Calculated properties

1. MoClBr3⁺ formation from gaseous MoClBr4⁺ by neutral loss of Br: ωB97M-V//ωB97X-D3(BJ) (remark: not checked against measurements; unsure, as CCSD(T) disagrees; a ground state's spin is unsure) dissociation energy (T = 0 K) 0.51 eV
2. a free-standing (001) film of 3 cation layers cut from polar orthorhombic (Pca21) Hf0.5Zr0.5O2, polar axis c, Hf and Zr in alternate planes, with 1 × (F⁻ added on the positive face and O replaced by F on the negative face) per 26 Å² cell: r2SCAN+rVV10 (remark: not checked against measurements) effective coordination number in cation layer 1, counted from the positively polarized surface 5.4, effective coordination number in cation layer 2, counted from the positively polarized surface 6.7, effective coordination number in cation layer 3, counted from the positively polarized surface 5.7